DFT results

DD-PBE0 on HSE06 geometries run on Si, Sn substitutional adjacent to a C interstitial, charge -1, spin 1/2, about Cs symmetry, nucleus: Si with 4 Si at 2.35 to 2.36 Å, 4.17 Å from the atom with the most spin (remark: probably depends on the cell's size; the isotropic part lacks core polarization) finished: isotropic HFCC of ²⁹Si = -24.9 MHz, anisotropic ²⁹Si hyperfine constant b (A∥ = a + 2b) = -0.19 MHz
HSE run on β-Si3N4, H interstitial adjacent to an O interstitial, charge 0, spin 1/2, about C1 symmetry, nucleus: Si with 4 N at 1.72 to 1.74 Å, 3.04 Å from the atom with the most spin (remark: this charge is never the stable one; the isotropic part lacks core polarization) finished: isotropic HFCC of ²⁹Si = 2.22 MHz, anisotropic ²⁹Si hyperfine constant b (A∥ = a + 2b) = -0.41 MHz
r²SCAN on HSE06 geometries run on 4H-SiC, C interstitial, 4H polytype, charge +1, spin 1/2, about C1 symmetry, nucleus: Si with 4 C at 1.83 to 1.87 Å, 1.83 Å from the atom with the most spin (remark: the isotropic part lacks core polarization) finished: isotropic HFCC of ²⁹Si = -13.3 MHz, anisotropic ²⁹Si hyperfine constant b (A∥ = a + 2b) = -1.67 MHz
r²SCAN on HSE06 geometries run on low quartz (SiO2), Fe substitutional on Si, charge -1, spin 5/2, about C2 symmetry, nucleus: Si with 4 O at 1.58 to 1.63 Å, 3.15 Å from the atom with the most spin, mean of 2 alike (remark: the isotropic part lacks core polarization) finished: isotropic HFCC of ²⁹Si = -6.69 MHz, anisotropic ²⁹Si hyperfine constant b (A∥ = a + 2b) = -0.73 MHz